DFT results

[GGA-PBE] AuK2 in I4/mmm, #139, wavelength: 633, thickness: 10: CIELAB b* = -2, C* value in CIELAB colour space = 26, fraction of incident solar radiation absorbed by a flat surface = 59 %, luminous transmittance T_lum at a film thickness of 10 nm = 85 %, width of the spectral range with hyperbolic behavior = 0.00 eV
[GGA-PBEsol] SnGa6Ta2C in R-3m, #166, wavelength: 532, thickness: 10: CIELAB b* = -1, C* value in CIELAB colour space = 2, fraction of incident solar radiation absorbed by a flat surface = 20 %, daylight transmittance at a film thickness of 10 nm = 7 %, width of the spectral range with hyperbolic behavior = 0.00 eV, difference in %R between polarizations (λ = 532 nm) = 1 points
[GGA-PBEsol] Ta2SiTe2 in R3m, wavelength: 633, thickness: 10: CIELAB b* = -1, C* value in CIELAB colour space = 9, fraction of incident solar radiation absorbed by a flat surface = 55 %, daylight transmittance at a film thickness of 10 nm = 38 %, width of the spectral range with hyperbolic behavior = 0.06 eV, difference in %R between polarizations (λ = 633 nm) = 19 points
[r²SCAN] Zr2NaCO2 in P-3m1, #164, wavelength: 633, thickness: 10: CIELAB b* = -25, C* value in CIELAB colour space = 25, fraction of incident solar radiation absorbed by a flat surface = 52 %, daylight transmittance at a film thickness of 10 nm = 80 %, width of the spectral range with hyperbolic behavior = 1.54 eV, difference in %R between polarizations (λ = 633 nm) = 25 points
[r²SCAN] Mo3Ca2N7 in P-421m, #113, wavelength: 555, thickness: 200: CIELAB b* = -6, C* value in CIELAB colour space = 6, fraction of incident solar radiation absorbed by a flat surface = 75 %, daylight transmittance at a film thickness of 200 nm = 12 %, width of the spectral range with hyperbolic behavior = 0.28 eV, difference in %R between polarizations (λ = 555 nm) = 1 points
[GGA-PBEsol] Cu2MgSc in Fm-3m, #225, wavelength: 250, thickness: 10: CIELAB b* = 2, C* value in CIELAB colour space = 3, fraction of incident solar radiation absorbed by a flat surface = 33 %, daylight transmittance at a film thickness of 10 nm = 44 %, width of the spectral range with hyperbolic behavior = 0.00 eV, difference in %R between polarizations (λ = 250 nm) = 0 points
[r²SCAN] SnCdPt in F-43m, #216, wavelength: 633, thickness: 10: CIELAB b* = 11, C* value in CIELAB colour space = 21, fraction of incident solar radiation absorbed by a flat surface = 29 %, daylight transmittance at a film thickness of 10 nm = 52 %, width of the spectral range with hyperbolic behavior = 0.00 eV, difference in %R between polarizations (λ = 633 nm) = 0 points
[GGA-PBEsol] AlGaPd2 in Fm-3m, #225, wavelength: 633, thickness: 10: CIELAB b* = 1, C* value in CIELAB colour space = 16, fraction of incident solar radiation absorbed by a flat surface = 30 %, daylight transmittance at a film thickness of 10 nm = 55 %, width of the spectral range with hyperbolic behavior = 0.00 eV, difference in %R between polarizations (λ = 633 nm) = 0 points
[GGA-PBEsol] CaCu4Al in Cmmm, wavelength: 800, thickness: 10: CIELAB b* = 16, C* value in CIELAB colour space = 16, fraction of incident solar radiation absorbed by a flat surface = 24 %, daylight transmittance at a film thickness of 10 nm = 48 %, width of the spectral range with hyperbolic behavior = 0.00 eV, difference in %R between polarizations (λ = 800 nm) = 12 points
[r²SCAN] KBaCu2As2 in P-3m1, wavelength: 633, thickness: 10: CIELAB b* = 7, C* value in CIELAB colour space = 19, fraction of incident solar radiation absorbed by a flat surface = 61 %, daylight transmittance at a film thickness of 10 nm = 73 %, width of the spectral range with hyperbolic behavior = 0.33 eV, difference in %R between polarizations (λ = 633 nm) = 21 points
[GGA-PBEsol] Th2BiN2 in I4/mmm, #139, wavelength: 633, thickness: 10: CIELAB b* = -11, C* value in CIELAB colour space = 12, fraction of incident solar radiation absorbed by a flat surface = 57 %, luminous transmittance T_lum at a film thickness of 10 nm = 58 %, width of the spectral range with hyperbolic behavior = 1.15 eV
[GGA-PBEsol] NaBaPt2P2 in P-6m2, wavelength: 532, thickness: 10: CIELAB b* = 23, C* value in CIELAB colour space = 25, fraction of incident solar radiation absorbed by a flat surface = 45 %, daylight transmittance at a film thickness of 10 nm = 53 %, width of the spectral range with hyperbolic behavior = 0.49 eV, difference in %R between polarizations (λ = 532 nm) = 58 points
[r²SCAN] NbTlTe2 in P-6m2, #187, wavelength: 633, thickness: 10: CIELAB b* = 3, C* value in CIELAB colour space = 4, fraction of incident solar radiation absorbed by a flat surface = 60 %, daylight transmittance at a film thickness of 10 nm = 43 %, width of the spectral range with hyperbolic behavior = 0.18 eV, difference in %R between polarizations (λ = 633 nm) = 7 points
[r²SCAN] SnCd3Na in I4/mmm, #139, wavelength: 1550, thickness: 10: CIELAB b* = -2, C* value in CIELAB colour space = 2, fraction of incident solar radiation absorbed by a flat surface = 34 %, daylight transmittance at a film thickness of 10 nm = 15 %, width of the spectral range with hyperbolic behavior = 0.00 eV, difference in %R between polarizations (λ = 1550 nm) = 18 points
[GGA-PBEsol] Ti2O3F in P4/mmm, wavelength: 633, thickness: 10: CIELAB b* = -2, C* value in CIELAB colour space = 38, fraction of incident solar radiation absorbed by a flat surface = 54 %, daylight transmittance at a film thickness of 10 nm = 89 %, width of the spectral range with hyperbolic behavior = 1.19 eV, difference in %R between polarizations (λ = 633 nm) = 29 points
[GGA-PBEsol] Nb8HfC8 in P-31m, #162, wavelength: 633, thickness: 10: CIELAB b* = 10, C* value in CIELAB colour space = 11, fraction of incident solar radiation absorbed by a flat surface = 40 %, daylight transmittance at a film thickness of 10 nm = 26 %, width of the spectral range with hyperbolic behavior = 0.00 eV, difference in %R between polarizations (λ = 633 nm) = 1 points
[GGA-PBE] Ni3Li5N3 in P-62m, #189, wavelength: 633, thickness: 10: CIELAB b* = 2, C* value in CIELAB colour space = 2, fraction of incident solar radiation absorbed by a flat surface = 54 %, daylight transmittance at a film thickness of 10 nm = 63 %, width of the spectral range with hyperbolic behavior = 0.73 eV, difference in %R between polarizations (λ = 633 nm) = 61 points
[GGA-PBE] InSb2Te in R-3m, #166, wavelength: 532, thickness: 10: CIELAB b* = 2, C* value in CIELAB colour space = 2, fraction of incident solar radiation absorbed by a flat surface = 8 %, luminous transmittance T_lum at a film thickness of 10 nm = 28 %, width of the spectral range with hyperbolic behavior = 0.00 eV
[GGA-PBEsol] Mo8Ba4N17 in P312, #149, wavelength: 555, thickness: 200: CIELAB b* = -5, C* value in CIELAB colour space = 9, fraction of incident solar radiation absorbed by a flat surface = 65 %, daylight transmittance at a film thickness of 200 nm = 3 %, width of the spectral range with hyperbolic behavior = 0.00 eV, difference in %R between polarizations (λ = 555 nm) = 3 points
[GGA-PBEsol] MgAlGe in P4/nmm, wavelength: 250, thickness: 10: CIELAB b* = -9, C* value in CIELAB colour space = 11, fraction of incident solar radiation absorbed by a flat surface = 30 %, daylight transmittance at a film thickness of 10 nm = 12 %, width of the spectral range with hyperbolic behavior = 0.00 eV, difference in %R between polarizations (λ = 250 nm) = 3 points
[GGA-PBEsol] BaCu2In in R-3m, wavelength: 555, thickness: 10: CIELAB b* = 23, C* value in CIELAB colour space = 23, fraction of incident solar radiation absorbed by a flat surface = 40 %, daylight transmittance at a film thickness of 10 nm = 49 %, width of the spectral range with hyperbolic behavior = 0.00 eV, difference in %R between polarizations (λ = 555 nm) = 26 points
[GGA-PBEsol] Th2SbTe in R-3m, #166, wavelength: 800, thickness: 10: CIELAB b* = -13, C* value in CIELAB colour space = 13, fraction of incident solar radiation absorbed by a flat surface = 48 %, daylight transmittance at a film thickness of 10 nm = 55 %, width of the spectral range with hyperbolic behavior = 0.00 eV, difference in %R between polarizations (λ = 800 nm) = 1 points
[GGA-PBEsol] TlCaSr in Pnma, #62, wavelength: 300, thickness: 10: CIELAB b* = 9, C* value in CIELAB colour space = 10, fraction of incident solar radiation absorbed by a flat surface = 43 %, daylight transmittance at a film thickness of 10 nm = 36 %, width of the spectral range with hyperbolic behavior = 0.00 eV, difference in %R between polarizations (λ = 300 nm) = 9 points
[GGA-PBEsol] PtBaP in P213, #198, wavelength: 532, thickness: 10: CIELAB b* = -1, C* value in CIELAB colour space = 1, fraction of incident solar radiation absorbed by a flat surface = 56 %, daylight transmittance at a film thickness of 10 nm = 29 %, width of the spectral range with hyperbolic behavior = 0.00 eV, difference in %R between polarizations (λ = 532 nm) = 0 points